Simulation summary

[DFT-r2SCAN] Pb2Hf2ZrN3 (lead hafnium zirconium nitride) (space group I4/mmm, tetragonal), nonmagnetic calculation: calculated band gap = 0.00 eV
[r2SCAN+rVV10] Ca4MgTeSe4 (space group I4/m, tetragonal): density = 4.02 g/cm³, energy above competing phases = 42 meV/atom, cohesive energy = 4.44 eV/atom
[DFT-r2SCAN] Sc5ZrC4 (scandium zirconium carbide) (space group C2/m, monoclinic), (100) facet: adsorption energy of whole H2 in r2SCAN = -0.13 eV
[r2SCAN+rVV10] NaLuP2S6 (space group R3), no spin: density = 3.30 g/cm³, cohesive energy = 4.15 eV/atom
[DFT-r2SCAN] Sc2MnRh intermetallic (space group Fm-3m, cubic), (111) facet: surface energy = 1.40 J/m²
[DFT-r2SCAN] CaRhSn2 intermetallic (space group Cmcm, orthorhombic): volume = 22.2 Å³ per atom
[r2SCAN+rVV10] Cd2Al6Te11 (cadmium aluminum telluride) (space group C2, monoclinic): density = 4.90 g/cm³, energy above competing phases = 8 meV/atom, cohesive energy = 3.31 eV/atom
[the study of adsorption in HSE06 (starting from r2SCAN+rVV10's structures)] CsRb2VSe3S (001) surface (space group Pnma, orthorhombic), slab: large: adsorption energy of H by HSE06 = -0.11 eV
[DFT-r2SCAN] LiAu7 intermetallic (space group I4/mmm, tetragonal), (001) facet: adsorption energy of H by r2SCAN = -0.02 eV, adsorption energy of O by r2SCAN = 2.62 eV, adsorption energy of H less that of O by r2SCAN = -2.64 eV
[DFT-r2SCAN] Y2AlSi (space group Amm2): formation energy = -0.74 eV per atom
[r2SCAN+rVV10] Mg4W3Mo2N10H2 (space group Cmcm, orthorhombic): bulk modulus = 244 GPa
[DFT-HSE06] PrAlO3 (space group R-3c) (remark: 4f levels left out): calculated least direct gap = 5.51 eV
[DFT-r2SCAN] Ti3Ta5Ir8Cu3Si8 (space group Amm2, orthorhombic): bulk modulus = 220 GPa
[DFT-r2SCAN] SrZn4 (space group I4/mmm): formation energy = -0.24 eV per atom
[DFT-r2SCAN] ErNi2B2 (erbium nickel boride) (space group C2/c, monoclinic), (010) facet, nonmagnetic calculation: surface energy = 2.19 J/m²
[r2SCAN+U] NaLiCa2Mn2V4(PO4)6 (space group P1, triclinic): volume = 11.4 Å³ per atom